DFT results

| compound | space group | case | theory | remark | result |
|---|---|---|---|---|---|
| Mn11Si8 | Pnma | - | DFT-r2SCAN | - | volume per atom 12.5 Å³/atom |
| La2TiPd9 | P4/mmm | - | DFT-r2SCAN | - | shear elastic modulus 54 GPa; Young's modulus (Y) 144 GPa |
| SrSmCoO4 | I4mm | - | r²SCAN+U | 4f moments left out | magnetic moment per atom 0.00 μB per atom |
| HfCu2Si2 | I4/mmm | - | DFT-r2SCAN | - | volumetric mass density 8.57 g/cm^3; formation energy ΔEcp relative to the most competing phases 21 meV/atom; cohesive energy Ec 5.09 eV atom⁻¹; Fermi-level density of states 0.21 per eV per atom |
| Ba3SiS5 | Pnma | P_S | the study of a defect (r²SCAN+rVV10, against HSE06's band edges) | - | defect formation energy at mid-gap under the most favorable growth conditions 0.69 eV |
| Mo5B6 | Cmmm | - | DFT-r2SCAN | - | compression modulus 324 GPa |
| nevskite (bismuth monoselenide) | - | - | rev-vdW-DF2 | - | magnetic moment per atom 0.00 μB per atom |
| Cd4BeTe5 | I-4 | - | an optimally tuned hybrid (PBE-based, with a spin-orbit correction) | - | offset of the lowest direct gap above the band gap, calculated with the optimally tuned hybrid 0.00 eV |
| Ga4GeAs2Se | I-42m | (211) face | r²SCAN+rVV10 | - | surface energy σ 0.89 J/m² |
| α-Si3N4 | P31c | B on Si's site | the study of a defect (r²SCAN, against HSE06's band edges, with one trapped carrier's self-interaction removed) | - | defect formation energy at mid-gap under the most favorable growth conditions 1.20 eV |
| LaAuI | P-3m1 | V_I^0 | r²SCAN+rVV10 | - | change in total cell magnetization due to one vacancy 0.00 Bohr magnetons |
| Cu16Cd8GeSi7Se24S8 | Cm | (100) face | DFT-r2SCAN | may be polar | surface energy σ 0.50 J/m² |
| GaZr4N3 | P63/mmc | compare: mixture | LDA against the same mixture relaxed again | - | LDA energy relative to the mixture of competing phases 10 meV/atom |
| Ti4Cd2O | C2/m | - | DFT-r2SCAN | - | max. atomic moment 0.58 Bohr magnetons; magnetization 0.00 T; Fermi-level spin polarization magnitude 0.00 %; lowest energy among non-FM spin configurations, referenced to FM -6 meV per magnetic atom |
| MnCoB3 | Cmcm | - | DFT-r2SCAN | - | magnetic moment per atom 0.00 μB per atom |
| CaO3 | Aea2 | P_O | the study of a defect (r²SCAN, against HSE06's band edges, with one trapped carrier's self-interaction removed) | - | defect formation energy at mid-gap under the most favorable growth conditions 0.01 eV; E_form (lowest-energy defect site, midgap EF, growth conditions favouring the defect) 0.01 eV |